Q: What does HSE06 (relaxed in HSE06) give for an O vacancy holding one H in amorphous InGaZnO4 of low density (5.24 g/cm³) (mean over sites) (remark: a learned potential made the glass; not checked against measurements; the RPA puts such levels lower in energy; some of its traps are shallow in r2SCAN, and may ionise in a larger cell)?
A: The (+1/-1) transition level below the conduction band is -0.38 eV and the E_CBM − ε(+1/-1), with any energy-lowering hop made in each charge state is -0.52 eV.

Q: What does HISS give for the Cl_O defect in a-In-Ga-Zn-O with a cation ratio of In:Ga:Zn = 10:1:1 (averaged over sites) (remark: a learned potential made the glass; not checked against measurements; some sites trap no further electrons; some of its traps are shallow in r2SCAN, and may ionise in a larger cell)?
A: The (+1/-1) transition level below the conduction band is -0.56 eV.

Q: What does DD-PBE0 give for oxygen vacancy (V_O) in amorphous indium gallium zinc oxide with In:Ga:Zn = 3:1:1 (N = 168 atoms, sample 3) (remark: a learned potential made the glass; not checked against measurements)?
A: The E_CBM − ε(+2/0), each charge state in its own ground-state site is 0.09 eV.

Task: estimate the r²SCAN result for an interstitially incorporated O2 molecule in amorphous indium-zinc oxide (In:Zn molar ratio of 1:5) (at a site beside a void where it rests at charge -1 as a superoxide ion, with O bonded to Zn at 2.11 Å, Zn at 2.12 Å, and O bonded to Zn at 2.22 Å) (remark: a learned potential made the glass; not checked against measurements, and a related check on crystals missed; one site in one model; in a larger cell the conduction band may take its electrons).
Answer: (-1/-2) double acceptor level below the conduction band -0.03 eV

Task: estimate the DD-PBE0 result for interstitial O in non-crystalline In-Zn oxide of metal ratio In:Zn = 2:1 (at a site where it rests at charge 0 as a peroxide ion, with O bonded to In at 2.21 Å, In at 2.27 Å, In at 2.27 Å, and O bonded to In at 2.09 Å, In at 2.36 Å, In at 2.64 Å) (remark: a learned potential made the glass; not checked against measurements, and a related check on crystals missed; one site in one model).
Answer: (0/-2) transition level below the conduction band 1.02 eV and (0/-2) transition level above the valence band 1.60 eV

Task: estimate the DD-PBE0 result for interstitial O in amorphous Ga2O3 (at a site where it rests at charge 0 as a peroxide ion, with O bonded to Ga at 2.14 Å, Ga at 2.16 Å, and O bonded to Ga at 1.84 Å) (remark: a learned potential made the glass; not checked against measurements, and a related check on crystals missed; a single hole may be bound too weakly; one site in one model).
Answer: (0/-1) acceptor level below the conduction band 1.76 eV, (-1/-2) double acceptor level below the conduction band 2.77 eV, (0/-1) acceptor level above the valence band 3.17 eV and (-1/-2) double acceptor level above the valence band 2.15 eV

Q: What does HISS give for N on O's site in amorphous In-Zn oxide (In:Zn = 5:1) (at an O site originally bonded to Zn at 1.97 Å, Zn at 2.01 Å, In at 2.16 Å, In at 2.18 Å) (remark: a learned potential made the glass; not checked against measurements, and a related check on crystals missed; one site in one model)?
A: The (+1/-1) transition level below the conduction band is 0.64 eV and the (+1/-1) transition level above the valence band is 2.04 eV.

Q: What does HISS give for oxygen vacancy in amorphous In–Zn–O (In:Zn = 1:2) (N = 156 atoms, sample 4) (remark: a learned potential made the glass; not checked against measurements)?
A: The E_CBM − ε(+2/0), each charge state in its own ground-state site is -0.29 eV.

Q: What does HISS give for the N_O defect in a-In-Ga-Zn-O with a cation ratio of In:Ga:Zn = 2:1:1 (O site originally coordinated by two Zn at 1.92 and 2.02 Å and two In at 2.09 and 2.15 Å) (remark: a learned potential made the glass; not checked against measurements, and a related check on crystals missed; one site in one model)?
A: The (+1/-1) transition level below the conduction band is 1.31 eV and the (+1/-1) transition level above the valence band is 1.84 eV.

Task: estimate the HSE06 result for the N dopant at the O site of amorphous Ga-Zn-O with cation ratio Ga:Zn = 5:1 (3-fold O site, pre-defect bonds to Ga of 1.84/1.92/1.96 Å) (remark: a learned potential made the glass; not checked against measurements, and a related check on crystals missed; a single hole may be bound too weakly; one site in one model).
Answer: (+1/0) donor level below the conduction band 1.88 eV, (0/-1) acceptor level below the conduction band 1.32 eV, (+1/0) donor level above the valence band 1.75 eV and (0/-1) acceptor level above the valence band 2.31 eV

Q: What does r²SCAN give for interstitial H in non-crystalline In-Ga oxide of metal ratio In:Ga = 2:1 (averaged over sites) (remark: a learned potential made the glass; not checked against measurements; the RPA puts such levels lower in energy)?
A: The E_CBM − ε(+1/-1) (hydride only for q = -1) is -1.29 eV.

Q: What does HSE06 give for Cl on O's site in amorphous In-Ga-Zn oxide (In:Ga:Zn = 1:2:1) (at an O site originally bonded to Ga at 1.86 Å, In at 2.06 Å, In at 2.16 Å) (remark: a learned potential made the glass; not checked against measurements; one site in one model; may include the glass's own relaxation; the ion has left its site, so it's more like an interstitial near a neutral vacancy)?
A: The (+1/-1) transition level below the conduction band is -0.18 eV.

Task: estimate the r²SCAN result for N on O's site in amorphous In-Ga oxide (In:Ga = 1:1) (at an O site originally bonded to Ga at 1.84 Å, Ga at 1.86 Å, In at 2.08 Å) (remark: a learned potential made the glass; not checked against measurements, and a related check on crystals missed; a single hole may be bound too weakly; one site in one model).
Answer: (+1/0) donor level below the conduction band 0.38 eV, (0/-1) acceptor level below the conduction band 0.16 eV, (+1/0) donor level above the valence band 1.22 eV and (0/-1) acceptor level above the valence band 1.44 eV

Task: estimate the r²SCAN result for the Cl dopant at the O site of amorphous Ga-Zn-O with cation ratio Ga:Zn = 2:1 (O site originally coordinated by two Ga at 1.85 and 2.03 Å and two Zn at 2.12 and 2.15 Å) (remark: a learned potential made the glass; not checked against measurements; one site in one model; in a larger cell the conduction band may take its electrons).
Answer: (+1/-1) transition level below the conduction band -0.64 eV

Q: What does r²SCAN give for the N_O defect in a-In-Ga-Zn-O with a cation ratio of In:Ga:Zn = 3:2:1 (O site originally coordinated by two Ga at 1.98 and 2.11 Å and two In at 2.12 and 2.19 Å) (remark: a learned potential made the glass; not checked against measurements, and a related check on crystals missed; the RPA puts such levels lower in energy; one site in one model)?
A: The (+1/-1) transition level below the conduction band is 0.87 eV.

Q: What does HISS give for interstitial hydrogen in amorphous indium gallium zinc oxide (In:Ga:Zn = 1:1:4) (N = 156 atoms, sample 3) (remark: a learned potential made the glass; not checked against measurements)?
A: The charge transition level ε(+1/-1) below the CBM using the lowest-energy site of each charge state (-1 state restricted to the hydride) is -0.42 eV and the E_CBM − ε(+1/-1), each charge state in its own ground-state site is -0.42 eV.

Q: What does DD-PBE0 give for oxygen vacancy (V_O) in amorphous indium gallium zinc oxide with In:Ga:Zn = 2:1:2 (N = 161 atoms, sample 1) (remark: a learned potential made the glass; not checked against measurements)?
A: The E_CBM − ε(+2/0), each charge state in its own ground-state site is -0.13 eV.

Q: What does r²SCAN give for the N_O defect in a-In-Ga-Zn-O with a cation ratio of In:Ga:Zn = 1:4:1 (3-fold O site, pre-defect bonds to Ga of 1.85/1.91/2.01 Å) (remark: a learned potential made the glass; not checked against measurements, and a related check on crystals missed; the RPA puts such levels lower in energy; one site in one model)?
A: The (+1/-1) transition level below the conduction band is 0.45 eV.

Q: What does r²SCAN give for interstitial H in amorphous Ga-Zn oxide (Ga:Zn = 1:5) (150-atom sample no. 1) (remark: a learned potential made the glass; not checked against measurements; the RPA puts such levels lower in energy)?
A: The charge transition level ε(+1/-1) below the CBM using the lowest-energy site of each charge state (-1 state restricted to the hydride) is -0.69 eV and the E_CBM − ε(+1/-1), each charge state in its own ground-state site is -0.60 eV.

Q: What does HSE06 (relaxed in HSE06) give for interstitial O in amorphous In-Zn oxide (In:Zn = 1:3) (at a site where it rests at charge 0 as a peroxide ion, with O bonded to Zn at 2.06 Å, Zn at 2.06 Å, In at 2.40 Å, and O bonded to Zn at 1.96 Å, Zn at 2.16 Å, Zn at 2.24 Å) (remark: a learned potential made the glass; not checked against measurements, and a related check on crystals missed; one site in one model; includes a lasting rearrangement of the glass; a lower form of another sort isn't counted)?
A: The (-1/-2) double acceptor level below the conduction band is 1.59 eV and the (-1/-2) double acceptor level above the valence band is 0.59 eV.

Q: What does DD-PBE0 give for interstitial hydrogen in amorphous indium gallium zinc oxide (In:Ga:Zn = 1:3:2) (N = 168 atoms, sample 7) (remark: a learned potential made the glass; not checked against measurements)?
A: The charge transition level ε(+1/-1) below the CBM using the lowest-energy site of each charge state (-1 state restricted to the hydride) is 0.11 eV and the E_CBM − ε(+1/-1), each charge state in its own ground-state site is 0.31 eV.

Q: What does HSE06 (relaxed in HSE06) give for interstitial H in amorphous In-Ga-Zn oxide (In:Ga:Zn = 4:2:3) (mean over samples) (remark: a learned potential made the glass; not checked against measurements; the RPA puts such levels lower in energy)?
A: The charge transition level ε(+1/-1) below the CBM using the lowest-energy site of each charge state (-1 state restricted to the hydride) is -0.92 eV.

Q: What does HSE06 (relaxed in HSE06) give for an interstitial O2 molecule in amorphous In-Ga-Zn oxide (In:Ga:Zn = 2:3:1) (at a site beside a void where it rests at charge 0 as a triplet O2 molecule, with O bonded to In at 2.56 Å, and O bonded to no metal) (remark: a learned potential made the glass; not checked against measurements, and a related check on crystals missed; one site in one model)?
A: The (0/-2) transition level below the conduction band is 0.70 eV, the (0/-1) acceptor level below the conduction band is 0.59 eV and the (-1/-2) double acceptor level below the conduction band is 0.82 eV.

Task: estimate the HISS result for interstitial hydrogen in amorphous indium gallium zinc oxide (In:Ga:Zn = 4:1:1) (averaged over sites) (remark: a learned potential made the glass; not checked against measurements; some of its traps are shallow in r2SCAN, and may ionise in a larger cell).
Answer: (+1/-1) transition level below the conduction band -0.59 eV and E_CBM − ε(+1/-1), with any energy-lowering hop made in each charge state -0.58 eV

Task: estimate the r²SCAN result for self-trapped holes (a peroxide at charge +2) in amorphous In-Ga oxide (In:Ga = 1:2) (on atoms within a few Å of an O site at the top of the valence band, originally bonded to Ga at 1.81 Å, Ga at 1.86 Å) (remark: a learned potential made the glass; not checked against measurements, and a related check on crystals missed; one site in one model).
Answer: (+2/0) transition level below the conduction band 1.68 eV and (+2/0) transition level above the valence band 0.06 eV

Task: estimate the DD-PBE0 result for a +2 charged peroxide defect (self-trapped holes) in amorphous indium gallium zinc oxide (In:Ga:Zn = 1:1:2) (within a few angstroms of a valence-band-edge oxygen atom, originally with zinc neighbors at 1.93, 1.97, 1.98 and 2.04 Å) (remark: a learned potential made the glass; not checked against measurements, and a related check on crystals missed; one site in one model).
Answer: (+2/0) transition level below the conduction band 2.17 eV and (+2/0) transition level above the valence band 1.37 eV

Task: estimate the HSE06 (relaxed in HSE06) result for N on O's site in amorphous In-Ga-Zn oxide (In:Ga:Zn = 2:2:1) (at an O site originally bonded to Ga at 1.83 Å, Ga at 1.99 Å, In at 2.14 Å) (remark: a learned potential made the glass; not checked against measurements, and a related check on crystals missed; the RPA puts such levels lower in energy; one site in one model).
Answer: (+1/-1) transition level below the conduction band 0.96 eV

Q: What does DD-PBE0 give for interstitial O in non-crystalline In-Ga oxide of metal ratio In:Ga = 3:1 (site optimized at q = 0 to a peroxide unit, with In neighbors 2.09 and 2.23 Å from one O and 2.20 and 2.22 Å from the other) (remark: a learned potential made the glass; not checked against measurements, and a related check on crystals missed; a single hole may be bound too weakly; one site in one model)?
A: The (0/-1) acceptor level below the conduction band is 0.41 eV, the (-1/-2) double acceptor level below the conduction band is 1.22 eV, the (0/-1) acceptor level above the valence band is 2.53 eV and the (-1/-2) double acceptor level above the valence band is 1.73 eV.

Task: estimate the r²SCAN+rVV10+SOC result for a vacancy of B beside an adatom of H in free-standing monolayer h-BN (remark: the conduction band edge is a weakly bound state; such values missed their lab check).
Answer: (0/-1) acceptor level below the conduction band 3.30 eV

Q: What does HSE06 (relaxed in HSE06) give for the F dopant at the O site of amorphous In-Ga-O with cation ratio In:Ga = 1:5 (on a threefold-coordinated O site with Ga (1.84, 1.87 Å) and In (2.09 Å) neighbors in the pristine host) (remark: a learned potential made the glass; not checked against measurements; one site in one model; includes a lasting rearrangement of the glass)?
A: The (+1/-1) transition level below the conduction band is -0.30 eV.

Task: estimate the HSE06 result for an interstitial O2 molecule in amorphous In-Ga-Zn oxide (In:Ga:Zn = 3:1:2) (at a site beside a void where it rests at charge 0 as a triplet O2 molecule, with O bonded to Zn at 2.45 Å, and O bonded to no metal) (remark: a learned potential made the glass; not checked against measurements, and a related check on crystals missed; one site in one model).
Answer: (0/-2) transition level below the conduction band 0.25 eV

Q: What does HISS give for the Cl_O defect in a-In-Ga-Zn-O with a cation ratio of In:Ga:Zn = 1:3:6 (host O site with Ga/Zn/Zn/In neighbours originally at 1.85/1.96/2.05/2.63 Å) (remark: a learned potential made the glass; not checked against measurements; one site in one model)?
A: The (+1/-1) transition level below the conduction band is -0.45 eV.